Q: What does ωB97M-V//ωB97X-D3(BJ) give for the dissociation of gas-phase IrH2Cl⁺ into IrH2⁺ and Cl (remark: not checked against measurements)?
A: The dissociation energy at 0 K is 3.04 eV.

Q: What does ωB97M-V//ωB97X-D3(BJ) give for the gas-phase dissociation GaMe(nPr)⁺ → Ga(nPr)⁺ + CH3 (remark: not checked against measurements)?
A: The dissociation energy at 0 K is 2.99 eV.

Q: What does ωB97M-V//ωB97X-D3(BJ) give for the gas-phase dissociation SnMe3(Me-amd)⁺ → SnMe2(Me-amd) + CH3⁺ (Me-amd: N,N'-dimethylacetamidinato) (remark: not checked against measurements)?
A: The dissociation energy at 0 K is 5.55 eV.

Task: estimate the ωB97M-V//ωB97X-D3(BJ) result for the gas-phase dissociation ZrCpMe3⁻ → ZrCpMe2 + CH3⁻ (remark: not checked against measurements).
Answer: dissociation energy at 0 K 3.13 eV

Q: What does ωB97M-V//ωB97X-D3(BJ) give for the gas-phase dissociation SnH3(SMe)⁻ → SnH3 + SMe⁻ (remark: not checked against measurements)?
A: The dissociation energy at 0 K is 1.26 eV.

Q: What does ωB97M-V//ωB97X-D3(BJ) give for the gas-phase dissociation MoCp(NO)⁻ → MoCp + NO⁻ (remark: not checked against measurements)?
A: The dissociation energy at 0 K is 4.34 eV.

Task: estimate the ωB97M-V//ωB97X-D3(BJ) result for the gas-phase dissociation AlCl2(NEt2)⁺ → AlCl(NEt2) + Cl⁺ (remark: not checked against measurements).
Answer: dissociation energy at 0 K 10.13 eV

Q: What does ωB97M-V//ωB97X-D3(BJ) give for the splitting of Mo(CO)4(OH2)⁺ in vacuum into neutral Mo(CO)3(OH2) and the CO cation (remark: not checked against measurements; far from the other functionals)?
A: The dissociation energy at 0 K is 8.54 eV.

Task: estimate the ωB97M-V//ωB97X-D3(BJ) result for the dissociation of gas-phase GeH3(SiH3)⁺ into GeH2(SiH3)⁺ and H (remark: not checked against measurements).
Answer: dissociation energy at 0 K 1.43 eV

Q: What does ωB97M-V//ωB97X-D3(BJ) give for the gas-phase dissociation SiH2(vinyl)⁺ → SiH(vinyl)⁺ + H (remark: not checked against measurements)?
A: The dissociation energy at 0 K is 3.91 eV.

Task: estimate the ωB97M-V//ωB97X-D3(BJ) result for the gas-phase dissociation Te2⁻ → Te⁻ + Te (parent molecule: ditellurium) (remark: not checked against measurements).
Answer: dissociation energy at 0 K 2.48 eV

Task: estimate the ωB97M-V//ωB97X-D3(BJ) result for the gas-phase dissociation WCl5(PMe3)⁺ → WCl4(PMe3)⁺ + Cl (remark: not checked against measurements; far from the other functionals).
Answer: dissociation energy at 0 K 2.09 eV